Compound; Symmetry; Method; Result
rhombohedral Li3Y2AsP2; R-3m; r2SCAN+rVV10; formation energy -1.33 eV atom⁻¹
tetragonal sodium silver iridium oxide Na2Ag2IrO4; P42/m; r2SCAN meta-GGA; net spin moment 0.00 μ_B/atom